DFT results

Task: estimate the r2SCAN meta-GGA result for tetragonal Y2Pt3ZnGa4 (space group #115).
Answer: interband imaginary permittivity ε″ at 3 eV 8.8 and interband imaginary permittivity ε″ at 5 eV 7.8

Q: What does r2SCAN+U give for monoclinic VAs2O7 (space group #4)?
A: The mean atoms-in-molecules (AIM) charge on V is 2.33 e, the mean atoms-in-molecules (AIM) charge on As is 2.87 e and the mean atoms-in-molecules (AIM) charge on O is -1.15 e.

Task: estimate the r2SCAN meta-GGA result for tetragonal ScAu2In (space group #123).
Answer: unscreened Drude ħω_p 5.59 eV, unscreened plasma energy (minimum over polarisation directions) 5.14 eV, lowest plasmon energy ħω_pl 11.79 eV, LSPR quality factor −ε′/ε″ (λ = 633 nm) 0.49, percentage of solar radiation absorbed by an opaque slab 34 % and T_lum (film thickness 10 nm) 29 %

Task: estimate the r2SCAN+rVV10 result for trigonal La2TeS2 (space group #164).
Answer: basal-plane hole effective mass 0.84 m_e and hole effective mass along [001] 0.58 m_e

Task: estimate the r2SCAN+U result for monoclinic LiCu(SO4)(OH) (space group #11).
Answer: average volume per atom 11.1 A^3/atom

Q: What does r2SCAN meta-GGA give for orthorhombic Ta6Mo5Pt (space group #71)?
A: The hyperbolic window width is 0.00 eV and the absorptive part ε_2 of the interband dielectric function averaged from 800 to 2500 nm is 51.

Task: estimate the r2SCAN meta-GGA result for triclinic RbTcO3 (space group #2).
Answer: VB1–VB2 splitting in the spin channel of the VBM 1.51 eV

Task: estimate the HSE06 hybrid DFT result for AgIn(BF4)2 (space group P-3).
Answer: theoretical smallest direct gap 5.67 eV, theoretical E_g^SOC 4.99 eV and theoretical E_g^dir (with SOC) 5.57 eV